{"formula": "pristine Ru(0001) compared to a-SiO2 with a surface OH density of 4.1 per nm²", "case": "initial uptake of tricarbonyl(2,3-dimethylbutadiene)ruthenium after the inhibitor acetic acid (100 Pa; a layer with a one-molecule gap in each cell wherever it stays), precursor pressure at the surface 10 Pa", "xc": "transition-state theory on r²SCAN+rVV10 (no better than guessing on published processes)", "remark": "this method missed its lab check on sticking probabilities; first steps on ideal surfaces, not a film's selectivity; one patch of a glass that a learned potential made; the limits are for a further step that takes 1 s or no time; the slab has a lower form; this approach missed its lab check on selectivity; uptake on Ru(0001) is rough; uptake on SiO2 may be too high", "lower limit of the common logarithm of the Ru(0001)-to-SiO2 uptake-rate ratio at 150 °C": -10.6, "lower limit of the common logarithm of the Ru(0001)-to-SiO2 uptake-rate ratio at 250 °C": -9.0, "upper bound for the uptake rate on Ru(0001) relative to that on SiO2, as log10, at 150 °C": -9.3, "upper bound for the uptake rate on Ru(0001) relative to that on SiO2, as log10, at 250 °C": -5.8}
{"formula": "the Si vacancy on Si/Ti-terminated Mn5Si3-type Ti5Si3(10-10)", "case": "ideal cut, lowest-energy termination", "xc": "RPBE", "remark": "not checked against measurements; uses lower magnetic states in which it wasn't relaxed", "effective formation energy with chemical potentials set by the stoichiometric bulk crystal at 300 °C [eV]": 0.60}
{"formula": "adsorbed SiH2SiH2 on CoSi(100) (mixed Co/Si termination, 12.8 Si/nm² preadsorbed)", "case": "1.17 nm² surface supercell", "xc": "rev-vdW-DF2", "remark": "this method missed its lab check on clean surfaces; the surface itself rearranges", "formation energy referenced to gas-phase SiH4 and H2 [eV]": -0.79, "ΔE_ads relative to the clean surface (positive = weaker adsorption) [eV]": 1.37}
{"formula": "bare (0001) face of ruthenium", "case": "RuO4 adsorbed on a full inhibitor layer of pivalic acid (bound by tBuCOOH → C5H9O2* + ½ H2; 3.8 per nm²), 1.57 nm² surface unit cell", "xc": "r²SCAN+rVV10", "remark": "not checked against measurements; the inhibitors move aside, over an unknown barrier", "ΔE_ads for the molecularly adsorbed state (negative = stable) [eV]": -4.79}